DFT results

[r2SCAN meta-GGA] Y2ScPtGa3Ge2 in Amm2: electric field gradient (EFG) Vzz at platinum nuclei = 5.32 ×10²¹ V/m², EFG asymmetry (Pt) = 0.34
[r2SCAN+rVV10] BaHgSiSe4 in Ama2, no. 40: electric field gradient (EFG) Vzz at mercury nuclei = -23.2 ×10²¹ V/m², EFG asymmetry (Hg) = 0.45
[r2SCAN meta-GGA] Ba6Rh2PdAu in R3, no. 146: electric field gradient (EFG) Vzz at gold nuclei = -12.0 ×10²¹ V/m², EFG asymmetry (Au) = 0.00
[r2SCAN meta-GGA] CaAu2Si2 in I4/mmm, no. 139: electric field gradient (EFG) Vzz at gold nuclei = -6.62 ×10²¹ V/m², EFG asymmetry (Au) = 0.00, unsigned quadrupole coupling constant (QCC) of Au = 87.6 MHz, highest-frequency Au NQR line = 43.8 MHz
[r2SCAN meta-GGA] AuOCl (gold oxychloride) in R-3, no. 148: electric field gradient (EFG) Vzz at gold nuclei = 6.91 ×10²¹ V/m², EFG asymmetry (Au) = 0.42, unsigned quadrupole coupling constant (QCC) of Au = 91.4 MHz, highest-frequency Au NQR line = 47.0 MHz
[r2SCAN meta-GGA] CaIrF5 in C2/c, no. 15: electric field gradient (EFG) Vzz at iridium nuclei = -22.7 ×10²¹ V/m², EFG asymmetry (Ir) = 0.75
[r2SCAN meta-GGA] Y2ScAl2 in Immm: electric field gradient (EFG) Vzz at yttrium nuclei = 4.20 ×10²¹ V/m², EFG asymmetry (Y) = 0.12
[r2SCAN meta-GGA] Hf2AuAl3 in Fmmm: electric field gradient (EFG) Vzz at gold nuclei = 2.34 ×10²¹ V/m², EFG asymmetry (Au) = 0.01, unsigned quadrupole coupling constant (QCC) of Au = 31.0 MHz, highest-frequency Au NQR line = 15.5 MHz